At the DFT-HSE06 level, a Ge atom occupying an As lattice site in tetragonal Cs2SrCdAs2 (P-4m2, tetragonal) (substituted fraction x = 1/16) shows a substitution energy E_sub of 1.93 eV.

According to DFT-PBEsol, rhombohedral LaBiPbSnO6 (R3, rhombohedral) has a ΔHf of -1.90 eV atom⁻¹.

According to MACE-MPA-0+D3(BJ) (machine-learned potential), monoclinic Ga6Te4SeS (Cm, monoclinic) has a bulk modulus B of 23 GPa.

At the DFT-PBEsol level, a (10-10)-oriented hexagonal CrPdAs surface (P-62m, hexagonal) (film 22.4 angstroms in thickness) shows a vacuum work function of 4.59 eV.

At the DFT (LDA) level, a (100)-oriented monoclinic Ti2TaW2Mo4 surface (C2/m, monoclinic) (film 6.4 angstroms in thickness) (remark: doubtful: it includes the strain energy of another functional's geometry) shows a specific surface energy of 3.63 J/m2.

At the DFT-r2SCAN level, V3CrRh20 (Fmm2) shows an average DOS within approximately ±0.4 eV of the Fermi level of 1.103 states/eV per atom and a formation energy referenced to the P-62m phases of CrRh5 and VRh5 of -1.873 meV/atom.

According to DFT-PBEsol, a (001)-oriented cubic CoSeS surface (P213, cubic) (film 8.3 angstroms in thickness) has a specific surface energy of 0.57 J/m2.

According to PET-MAD-S 1.6 (machine-learned potential), the (100) surface of CaScSe2 (P4/nmm) (4.0 Å film) has a specific surface energy of 0.83 J/m2.

At the r²SCAN+D3(BJ) level, a 2D form of rhombohedral SrI2 (R-3m, rhombohedral) (1 layer thick) shows an IP of 7.22 eV.

At the DFT-r2SCAN level, tetragonal IrRh2Al3 (P4/mmm, tetragonal) shows an a of 2.981 angstrom, a c lattice constant of 8.957 angstrom, a crystal density of 9.991 g/cm³, a mean nearest-neighbour distance of 2.579 angstrom and a shortest interatomic distance of 2.575 angstrom.

At the optPBE-vdW level, a neutral Pd-site vacancy in rhombohedral Pd2AuBi4 (R-3m, rhombohedral) (28 atoms per supercell) shows an average DOS within approximately ±0.4 eV of the Fermi level of 0.456 states/eV per atom.

At the SevenNet-0 (machine-learned potential) level, a Zr atom occupying a Hf lattice site (site 4 of 4) in monoclinic ordered Hf0.875Ti0.125C (C2/m, monoclinic) (substituted fraction x = 1/14) shows a substitution energy E_sub of 0.32 eV.

According to DFT-PBEsol, a neutral Zr-site vacancy in tetragonal CuZr2Sb3 (P-4m2, tetragonal) (24 atoms per supercell) has an average DOS within approximately ±0.4 eV of the Fermi level of 0.572 states/eV per atom.

At the DD-r²SCANH level, a neutral In-on-Ga antisite (site 3 of 5) in In2Ga5AlP8 (P3m1) (48-atom cell) shows a calculated maximum gap around the Fermi energy of 1.693 eV and a calculated HOMO-LUMO gap of 1.693 eV.

According to DFT-r2SCAN, LuTaN2O (Fmmm) has a crystal density of 11.02 g/cm³, a mean nearest-neighbour distance of 2.094 angstrom, an a of 7.666 angstrom, a lattice parameter b of 7.734 angstrom, a c lattice constant of 8.133 angstrom and an average distance between Lu and its 8 nearest neighbours of 2.561 angstrom.

According to DFT-PBEsol, a Cl atom occupying a S lattice site (site 1 of 5) in monoclinic NaPS3 (P21/m, monoclinic) (substituted fraction x = 1/24) has a cell spin magnetic moment of 1 μ_B and a largest local spin magnetic moment μ_spin of 0.199 μ_B.